Task: estimate the PBEsol result for Ti in fcc Ir (at the Σ3 (111)[1-10] coherent twin STGB) (solute coverage 1.3 atoms/nm²) (remark: the same calculation in r2SCAN missed its lab check).
Answer: ΔE_seg of the lowest-energy segregation site vs. the most stable bulk Ir site (negative = favourable) -0.13 eV